Calculated properties

r²SCAN+rVV10 predicts that the CF₂ adsorption complex on clean Cu(100) (associative (non-dissociative) adsorption at 0.99 nm⁻²) has a shortest C_ads–Cu_surf bond distance of 1.98 Å and a maximum adsorption-induced C–F bond length change of 0.040 Å.
LAK on r²SCAN geometries predicts that a Ga atom (bonded to 4 O; 3.85 Å from the defect) at interstitial H (charge -1; as H on metal; nearest metals In at 1.8 Å, Ga at 1.9 Å, Ga at 3.2 Å, In at 3.3 Å and Ga at 3.7 Å) in In-Ga-O in the amorphous phase (In:Ga at. ratio 1:2) (remark: such values missed their lab check; a learned potential made the glass; usually not the lowest form at this charge) has a C_Q(⁷¹Ga) of -15.2 MHz.
RPBE//r²SCAN+rVV10 gives the reaction N-SiH(NMe2)2* + H → N-SiH(NMe2)(NMeCH2)* + H2 (hydrogen abstraction by a radical; following N-H* + SiH(NMe2)3 → N-SiH(NMe2)2* + HNMe2; the grafted Si is bonded to one NH of the surface) on NH₂/NH-terminated β-Si₃N₄(0001) (6.0 NH₂ nm⁻², 6.0 NH nm⁻²) (1.50 nm² surface cell) (remark: not checked against measurements) an adsorption energy prior to reaction, negative for binding of 0.01 eV, a reaction energy from separated reactants to separated products of -0.63 eV, a ΔE_rxn from the separated reactants to the adsorbed products, prior to desorption of -0.62 eV and a desorption energy of the gas-phase product of -0.01 eV.
ωB97M-V//PBE0-D3(BJ) predicts that the gas-phase reaction InH2(NiPr2) → InH2(NHiPr) + propene (remark: not checked against measurements) has a reaction enthalpy ΔH_r at T = 298 K of 64.3 kJ/mol, a ΔG_r at 298 K and 1 bar of 7 kJ/mol, a ΔG_r at 500 K and 1 bar of -32 kJ/mol and a ΔG_r at 700 K and 1 bar of -72 kJ/mol.
HISS predicts that amorphous indium zinc oxide (In:Zn = 1:1 in atomic ratio) with interstitial fluorine (site where it relaxes to a fluoride ion in the -1 charge state, F coordinated to two Zn (2.04, 2.09 Å) and one In (2.16 Å), Fermi level at the CBM, referenced to ½F₂) (remark: a learned potential made the glass; not checked against measurements; one site in one model; includes a lasting rearrangement of the glass) has a defect formation energy, q = -1 of -3.68 eV.
unimolecular rate theory on PBE0-D3(BJ) gives gaseous AlH3(N(CH3)3) (10 Pa mixed with 100 Pa of N₂) (remark: the same calculation in ωB97M-V missed its lab check on main-group rates) a log10(k_max / s⁻¹) for total one-step unimolecular decomposition at 100 °C, with k_max an upper bound of -1.3, a log10(k_max / s⁻¹) for total one-step unimolecular decomposition at 200 °C, with k_max an upper bound of 2.3, a log10(k_max / s⁻¹) for total one-step unimolecular decomposition at 300 °C, with k_max an upper bound of 4.2, a log10(k_max / s⁻¹) for total one-step unimolecular decomposition at 400 °C, with k_max an upper bound of 5.3 and a temperature where the upper bound to the summed rate of one-step unimolecular decomposition pathways equals 0.01 s⁻¹ of 85 °C.
HSE06 predicts that the v_{C}–v_{Si} center in 4H-carborundum (4H polytype, charge +1, spin 3/2, on the hexagonal site of C and the hexagonal site of Si, about C3v symmetry, nucleus: Si with 4 C at 1.84 to 1.90 Å, 1.84 Å from the atom with the most spin, mean of 6 alike) (remark: a state with opposed spins is lower; not HSE06's ground state; the isotropic part lacks core polarization) has a smallest-magnitude principal value of the ²⁹Si hyperfine tensor of 10.5 MHz, an intermediate-magnitude principal value of the ²⁹Si hyperfine tensor of 10.8 MHz and a largest-magnitude principal value of the ²⁹Si hyperfine tensor of 11.3 MHz.
binary-encounter-Bethe (BEB) theory on Hartree-Fock orbitals with an ωB97M-V threshold predicts that gaseous MoMeCl2 (name: dichloro(methyl)molybdenum) (remark: not checked against measurements; Hartree-Fock's electronic state may differ from DFT's) has a total electron ionization cross section at 70 eV of 13.5 Å², a total electron ionization cross section at 100 eV of 13.1 Å², a total electron ionization cross section at 200 eV of 10.3 Å², a total electron ionization cross section at 500 eV of 6.04 Å² and a total electron ionization cross section at 1000 eV of 3.65 Å².
harmonic transition-state theory on r²SCAN+rVV10//rev-vdW-DF2 gives Pt(PF₃)₂* → Pt(PF₃)* + PF₃* on Si-terminated PtSi(011) (b < a < c) (remark: the same calculation in rev-vdW-DF2 missed its lab check on barriers) a base-10 logarithm of the forward reaction rate constant in s⁻¹ at 200 °C of 1.6, a base-10 logarithm of the forward reaction rate constant in s⁻¹ at 300 °C of 3.6, a base-10 logarithm of the forward reaction rate constant in s⁻¹ at 400 °C of 5.0 and a log10(k_rev/s⁻¹) at 300 °C, per site at unit coverages of 10.2.
HSE06-D3//r²SCAN+rVV10 gives Al(NMe2)3 adsorbed on amorphous SiO2 with 4.1 OH per nm² (associative (non-dissociative) adsorption at 0.69 nm⁻²) (remark: the same calculation in r2SCAN+rVV10 missed its lab check; one small patch, and a learned potential made the glass; counts from the monomer, though the vapour can be largely dimers; the surface is metastable, as it has a lower form; at best metastable, as a reacted form is lower in r2SCAN+rVV10) an E_slab+ads − E_slab − E_ads,free of -1.49 eV.
scalar-relativistic PBE0 gives a free pair of neutral chlorine and potassium atoms (lowest state found, E(AB) − E(A) − E(B)) (remark: not checked against measurements) an interatomic potential at 1 Å of 86.79 eV, an interatomic potential at 1.1 Å of 56.98 eV, an interatomic potential at 1.2 Å of 38.89 eV, an interatomic potential at 1.3 Å of 27.81 eV, an interatomic potential at 1.4 Å of 19.82 eV and an interatomic potential at 1.5 Å of 13.53 eV.
LAK on r²SCAN geometries gives hexagonal ZnO (P63mc) with Ga substituting for 6.25% of the Zn atoms (2.6×10²¹ cm⁻³) (neutral dopants arranged periodically, fixed undoped r2SCAN cell, without spin-orbit interaction) (remark: not checked against measurements) an electron Fermi energy (E_F − E_c) with the donors replaced by host atoms and their electrons compensated by jellium of 1.746 eV.
r²SCAN+rVV10//rev-vdW-DF2 predicts that the surface reaction CHNH_ads → HCN_ads + H_ads on RhAl(110), Al/Rh termination (remark: not checked against measurements) has a reaction energy E_rxn, non-interacting separate adsorbates of 0.04 eV.
HSE06 predicts that Si on Ga's site next to a vacancy of N in wurtzite GaN [P63mc] (net spin 1 μB at charge +3 and 0 μB at charge +2, in a metastable form at charge +2) (remark: one charge is never the lowest (negative U); the pair isn't bound at some charges) has an offset ΔQ of the potential energy curve minima for charge states +3 and +2 of 3.63 amu^½ Å and a maximum ionic displacement between the +3 and +2 charge states of 0.24 Å.
ωB97M-V//ωB97X-D3(BJ) gives the gas-phase dissociation SiMe2(OSiH3)⁺ → SiMe2⁺ + SiH3O (remark: not checked against measurements) a fragmentation energy at 0 K of 6.21 eV.
transition-state theory on ωB97M-V//r²SCAN+rVV10 gives the reaction NH3(g) + CH3* → NH2* + CH4(g) (exchange with a surface group; the molecule's H atom bonds to the surface group's C atom, and the rest of the molecule stays on the surface) at a surface Ga atom on otherwise H-passivated GaN(0001) slab in which one Si replaces the nearest like top-layer atom not bonded to the reactive site (three out of four top-layer atoms carry H, as does an Ga next to the site, 1.05 nm² simulation cell) (remark: not checked against measurements) a log10(rate/s⁻¹) per free site from the gas at 1 Torr, 700 °C of 3.5, a log10(rate/s⁻¹) per free site from the gas at 1 Torr, 900 °C of 3.3, a log10(rate/s⁻¹) per free site from the gas at 1 Torr, 1100 °C of 3.2, a log10 of the surface reaction rate constant in s⁻¹, starting from the adsorbed state, at 700 °C of 4.8, a log10 of the surface reaction rate constant in s⁻¹, starting from the adsorbed state, at 900 °C of 6.2 and a log10 of the surface reaction rate constant in s⁻¹, starting from the adsorbed state, at 1100 °C of 7.1.